DFT results

## Co6PdNi [Pmm2, No. 25]
DFT (r2SCAN) results
magnetic moment per atom: 1.49 Bohr magnetons per atom

## CrHfPt6 [P4/mmm, No. 123]
WC results
magnetic moment per atom: 0.37 Bohr magnetons per atom